{"compound": "Ba2Pt3O8", "space_group": "C2/m", "method": "HSE", "calculated bandgap [eV]": 2.48}
{"compound": "C5 Ca1 Mg2 Mn2 N10", "space_group": "C2/m", "system": "(51-1) surface, against: CdTe", "method": "r2SCAN+rVV10", "depth of the valence band maximum below the vacuum level in semilocal DFT [eV]": 4.42, "electron affinity at the semilocal level [eV]": 1.98}
{"compound": "Cd2 In1 Li1 Mg1 S5", "space_group": "Pm", "method": "r2SCAN+rVV10", "total magnetic moment per atom [μB per atom]": 0.00}
{"compound": "Na1 S3 Si1 Sr3", "space_group": "P-1", "method": "r²SCAN", "ρ_calc [g cm⁻³]": 3.11, "energy relative to the most stable decomposition products [meV per atom]": 46, "crystal binding energy relative to isolated atoms [eV per atom]": 4.32}
{"compound": "intermetallic Li8MgNi", "space_group": "P4mm", "method": "r²SCAN", "remark": "the magnetic order is undecided", "energy by which FM order is favored over the best competing order [meV per magnetic atom]": 2}
{"compound": "potassium tin phosphide KSnP", "space_group": "P63mc", "system": "(11-20) surface", "method": "r²SCAN", "surface formation energy [J m⁻²]": 0.54}
{"compound": "copper ruthenium oxide Cu3RuO6", "space_group": "R-3", "method": "r²SCAN", "bulk elastic modulus [GPa]": 172}
{"compound": "O6 P4 S1", "space_group": "P21/c", "method": "HSE", "calculated bandgap [eV]": 4.60}